First-principles data

r2SCAN gives Co4Se5S3 (space group R3, #146) (remark: doubtful: the cells may be in different spin or electronic states, so their differences needn't come from the stated change) an energy of mixing ΔE_mix (reference states: CoS2 and CoSe2, both in space group Pa-3) of 58.47 meV atom⁻¹.